Calculated properties

KCu4MgV3O13 (P21/m) / r2SCAN+U / n(O 2p) per atom summed over filled states: 5.0 / occupied O 2p band center relative to the valence band maximum: -2.71 eV
C11H16Cl2N2OPdS (P-1) / r2SCAN+rVV10 / n(N 2p) per atom summed over filled states: 3.5 / occupied N 2p band center relative to the valence band maximum: -4.62 eV / n(H 1s) per atom summed over filled states: 0.7 / occupied H 1s band center relative to the valence band maximum: -5.54 eV / n(Pd 4d) per atom summed over filled states: 8.8 / occupied Pd 4d band center relative to the valence band maximum: -1.60 eV
Cu2Ag5Au5 (C2/m) / r²SCAN / n(Cu 3d) per atom summed over filled states: 9.8 / barycentre of the filled part of the Cu 3d band referenced to the Fermi energy: -2.32 eV / n(Ag 4d) per atom summed over filled states: 9.9 / barycentre of the filled part of the Ag 4d band referenced to the Fermi energy: -4.77 eV / n(Au 5d) per atom summed over filled states: 9.8 / barycentre of the filled part of the Au 5d band referenced to the Fermi energy: -4.44 eV
La2Ag5Zn3 (Ibam) / r²SCAN / n(Zn 3d) per atom summed over filled states: 10 / barycentre of the filled part of the Zn 3d band referenced to the Fermi energy: -7.50 eV
Ba2Sr3Pd2 (C2/m) / r²SCAN / n(Ba 5p) per atom summed over filled states: 6.0 / barycentre of the filled part of the Ba 5p band referenced to the Fermi energy: -14.39 eV / n(Pd 4d) per atom summed over filled states: 9.7 / barycentre of the filled part of the Pd 4d band referenced to the Fermi energy: -2.78 eV
Rb4MgCdPb2 (C2/m) / r²SCAN / n(Pb 6p) per atom summed over filled states: 3.9 / occupied Pb 6p band center relative to the valence band maximum: -0.87 eV
Mn5Te8 (C2/m) / r2SCAN+rVV10 / n(Mn 3d) per atom summed over filled states: 5.4 / barycentre of the filled part of the Mn 3d band referenced to the Fermi energy: -3.65 eV / n(Te 5s) per atom summed over filled states: 1.9 / barycentre of the filled part of the Te 5s band referenced to the Fermi energy: -11.45 eV / n(Te 5p) per atom summed over filled states: 4.5 / barycentre of the filled part of the Te 5p band referenced to the Fermi energy: -3.04 eV
Mg2AgZn (Pmmm) / r²SCAN / n(Ag 4d) per atom summed over filled states: 9.9 / barycentre of the filled part of the Ag 4d band referenced to the Fermi energy: -5.52 eV / n(Zn 3d) per atom summed over filled states: 10 / barycentre of the filled part of the Zn 3d band referenced to the Fermi energy: -7.72 eV